Computed values

formula; space group; system; functional; remark; result
Zr3Ta5C8; C2/m; neutral Ta vacancy (V_Ta) (site 1 of 3), calculated in a cell of 48 atoms; r²SCAN+SOC; -; electronic density of states near the Fermi level (within about 0.4 eV) 0.247 states/eV per atom
LiZrPdAl; F-43m; Ta substituting for Zr, 1 in 8; WC; doubtful: it includes the strain energy of another functional's geometry; substitution energy 1.71 eV
Ca2MgPt4Al3; P-4m2; Zn atom occupying a Mg lattice site (Zn_Mg), 1/4 substitution; r2SCAN; -; "a-axis length 4.165 Å; lattice parameter c 10.80 Å; average distance from the dopant site to its 8 nearest neighbors 2.735 Å; volumetric strain based on volume per atom -0.652 %"
Ta4Nb3V; P4/mmm; -; r2SCAN; -; electronic density of states near the Fermi level (within about 0.4 eV) 1.376 states/eV per atom